optB86b-vdW on r²SCAN geometries predicts that Li in solid solution in ZrSi2 (Cmcm) (rich limits set by the pure elements or spontaneous vacancies, ignoring other compounds) (remark: not checked against measurements) has an activation energy for interstitial diffusion at equilibrium under Zr-rich conditions, referenced to the most stable site of 3.55 eV and an activation energy for interstitial diffusion at equilibrium under Si-rich conditions, referenced to the most stable site of 2.58 eV.
PBEsol on r²SCAN geometries gives Pd in solid solution in MoP (P-6m2) (rich limits set by the pure elements or spontaneous vacancies, ignoring other compounds) (remark: not checked against measurements) an activation energy for interstitial diffusion at equilibrium under Mo-rich conditions, referenced to the most stable site of 5.13 eV and an activation energy for interstitial diffusion at equilibrium under P-rich conditions, referenced to the most stable site of 6.64 eV.
optB86b-vdW on r²SCAN geometries gives Ti in solid solution in WC (P-6m2) (rich limits set by the pure elements or spontaneous vacancies, ignoring other compounds) (remark: not checked against measurements) an activation energy for interstitial diffusion at equilibrium under W-rich conditions, referenced to the most stable site of 10.86 eV and an activation energy for interstitial diffusion at equilibrium under C-rich conditions, referenced to the most stable site of 11.35 eV.
RPBE on r²SCAN geometries gives dissolved Pt in TaN (P-6m2) (rich limits set by the pure elements or spontaneous vacancies, ignoring other compounds) (remark: not checked against measurements; this route is in doubt) an activation energy for interstitial diffusion at equilibrium under Ta-rich conditions, referenced to the most stable site of 9.54 eV and an activation energy for interstitial diffusion at equilibrium under N-rich conditions, referenced to the most stable site of 11.43 eV.
optB86b-vdW on r²SCAN geometries predicts that Mn in solid solution in Nb2N (P-31m) (rich limits set by the pure elements or spontaneous vacancies, ignoring other compounds) (remark: not checked against measurements) has an activation energy for interstitial diffusion at equilibrium under Nb-rich conditions, referenced to the most stable site of 3.39 eV and an activation energy for interstitial diffusion at equilibrium under N-rich conditions, referenced to the most stable site of 4.96 eV.
RPBE on r²SCAN geometries predicts that Ge in solid solution in VN (P-6m2) (rich limits set by the pure elements or spontaneous vacancies, ignoring other compounds) (remark: not checked against measurements) has an activation energy for interstitial diffusion at equilibrium under V-rich conditions, referenced to the most stable site of 7.83 eV and an activation energy for interstitial diffusion at equilibrium under N-rich conditions, referenced to the most stable site of 9.34 eV.
DFT-r2SCAN gives In in solid solution in HfN (Fm-3m) (rich limits set by the pure elements or spontaneous vacancies, ignoring other compounds) (remark: not checked against measurements) an activation energy for interstitial diffusion at equilibrium under Hf-rich conditions, referenced to the most stable site of 11.67 eV and an activation energy for interstitial diffusion at equilibrium under N-rich conditions, referenced to the most stable site of 12.56 eV.
RPBE on r²SCAN geometries predicts that K in solid solution in WN (Pm-3m) (rich limits set by the pure elements or spontaneous vacancies, ignoring other compounds) (remark: not checked against measurements) has an activation energy for interstitial diffusion at equilibrium under W-rich conditions, referenced to the most stable site of 3.70 eV and an activation energy for interstitial diffusion at equilibrium under N-rich conditions, referenced to the most stable site of 3.70 eV.
PBEsol on r²SCAN geometries gives dissolved Cr in TiB2 (P6/mmm) (rich limits set by the pure elements or spontaneous vacancies, ignoring other compounds) (remark: not checked against measurements; may not be converged with the cell's size; this route is in doubt) an activation energy for interstitial diffusion at equilibrium under Ti-rich conditions, referenced to the most stable site of 7.32 eV and an activation energy for interstitial diffusion at equilibrium under B-rich conditions, referenced to the most stable site of 10.71 eV.
optB86b-vdW on r²SCAN geometries predicts that Nb in solid solution in MoN (Pnma) (rich limits set by the pure elements or spontaneous vacancies, ignoring other compounds) (remark: not checked against measurements; the perfect host can distort, which makes this less sure; this route is in doubt) has an activation energy for interstitial diffusion at equilibrium under Mo-rich conditions, referenced to the most stable site of 10.62 eV and an activation energy for interstitial diffusion at equilibrium under N-rich conditions, referenced to the most stable site of 11.69 eV.